First-principles data

| Formula | Symmetry | Case | Functional | Remark | Result |
|---|---|---|---|---|---|
| Bi2RuFeO6 | R3, No. 146 | (0001) biaxial strain, ε_∥ = +2%, ε_⊥ = 0 | PBEsol | doubtful: the average over energy may be far from the value at the Fermi level itself, and can even change the other way | density of states within about 0.2 eV of the Fermi level 0.703 states/eV per atom |
| NbMo5 | Cmmm, No. 65 | (001) biaxial strain, ε_∥ = +2%, ε_⊥ = 0 | PBEsol | - | density of states within about 0.2 eV of the Fermi level 0.554 states/eV per atom; mean in-plane stress, positive in tension 10.79 GPa |
| K2WBr3I3 | R3m, No. 160 | - | rSCAN | - | density of states within about 0.2 eV of the Fermi level 1.039 states/eV per atom |
| InAlSe3 | Cm, No. 8 | same cell size and shape as InAlS3 | PBE+D3(BJ) | - | density of states within about 0.2 eV of the Fermi level 0.155 states/eV per atom |
| TiTaAl6 | Cmmm, No. 65 | (010) biaxial strain, ε_∥ = +3%, ε_⊥ = 0 | rev-vdW-DF2 | - | density of states within about 0.2 eV of the Fermi level 0.342 states/eV per atom |
| LaAg | Pm-3m, No. 221 | same cell size and shape as LaHg | r2SCAN | - | density of states within about 0.2 eV of the Fermi level 0.827 states/eV per atom; mean Fermi velocity 5.314 10⁵ m/s |
| ZrNb2MoN4 | Cm, No. 8 | (100) biaxial strain, ε_∥ = +3%, ε_⊥ = 0 | LAK | - | density of states within about 0.2 eV of the Fermi level 0.227 states/eV per atom |
| CaZn2NSb | Pmmm, No. 47 | under 1.5 GPa pressure | PBEsol | - | density of states within about 0.2 eV of the Fermi level 0.277 states/eV per atom |
| rhombohedral Bi | R-3m | at 1.5 GPa | PBE | doubtful | density of states within about 0.2 eV of the Fermi level 0.068 states/eV per atom; Drude plasma energy (mean over directions) 2.118 eV; Drude plasma energy (in the basal plane) 2.288 eV; Drude plasma energy (along c) 1.730 eV; resistivity times mean free path, ρλ (mean over directions) 86.57 10⁻¹⁶ Ω m²; resistivity times mean free path, ρλ (in the basal plane) 75.98 10⁻¹⁶ Ω m² |
| TiBiFe2O6 | R3, No. 146 | (0001) in-plane biaxial strain of +1.5% | PBE | - | density of states within about 0.2 eV of the Fermi level 0.747 states/eV per atom; largest spin moment on one atom 3.382 μB |
| Hf2TaNbC4 | C2/m, No. 12 | (001) in-plane biaxial strain of -1% | BLYP | - | density of states within about 0.2 eV of the Fermi level 0.297 states/eV per atom |
| TiTaC2 | R-3m, No. 166 | - | LAK | - | density of states within about 0.2 eV of the Fermi level 0.271 states/eV per atom; mean Fermi velocity 7.440 10⁵ m/s |
| NiSi2 | Fm-3m, No. 225 | - | LDA | - | density of states within about 0.2 eV of the Fermi level 0.290 states/eV per atom; mean Fermi velocity 6.612 10⁵ m/s |
| HfW2NbC4 | Pmm2, No. 25 | - | WC | - | density of states within about 0.2 eV of the Fermi level 0.617 states/eV per atom |
| TaN | P6_3/mmc, No. 194 | (0001) in-plane biaxial strain of -1.5% | PBEsol | - | density of states within about 0.2 eV of the Fermi level 0.220 states/eV per atom; mean Fermi velocity 5.257 10⁵ m/s; energy relative to the unstrained cell 12.31 meV/atom; mean in-plane stress, positive in tension -12.62 GPa |
| Co2BeGa | Fm-3m, No. 225 | - | PBEsol | doubtful | density of states within about 0.2 eV of the Fermi level 0.491 states/eV per atom |
| WTe2 | - | sheet, -0.8% biaxial strain in its plane | PBEsol | - | density of states within about 0.2 eV of the Fermi level 0.176 states/eV per atom; energy relative to the unstrained cell 2.144 meV/atom; mean in-plane stress, positive in tension -1.164 N/m |
| CuSe | P6_3mc, No. 186 | - | r²SCAN+D4 | - | density of states within about 0.2 eV of the Fermi level 0.715 states/eV per atom; mean Fermi velocity 5.005 10⁵ m/s |
| Ga4AsSb3 | P3m1 | - | rSCAN | - | density of states within about 0.2 eV of the Fermi level 0.027 states/eV per atom |
| TaNbMo2P4 | Pmm2, No. 25 | - | PBEsol | - | density of states within about 0.2 eV of the Fermi level 0.361 states/eV per atom |
| MgMnBi2 | P4/nmm, No. 129 | - | PBEsol | - | density of states within about 0.2 eV of the Fermi level 0.640 states/eV per atom; largest spin moment on one atom 3.389 μB |
| NbMnSi | P-62m | - | WC | - | density of states within about 0.2 eV of the Fermi level 0.706 states/eV per atom; spin polarisation near the Fermi level 37.17 %; largest spin moment on one atom 0.795 μB |
| SbAlP2 | R3m, No. 160 | - | PW91 | doubtful | density of states within about 0.2 eV of the Fermi level 0.093 states/eV per atom |
| ZrTi4N5 | R-3m, No. 166 | (10-10) in-plane biaxial strain of +1.6% | LAK | - | density of states within about 0.2 eV of the Fermi level 0.434 states/eV per atom; energy relative to the unstrained cell 9.378 meV/atom; mean in-plane stress, positive in tension 8.405 GPa |